Computed values

We ran DFT (PBEsol) on a neutral Fe vacancy in CoFe (space group P4/mmm) (under -3.6% of biaxial strain in the (001) plane, 32-atom cell) and found that its average outward relaxation of the first-neighbor shell around the defect is -0.030 Å and its maximum change in position of a host atom is 0.039 Å.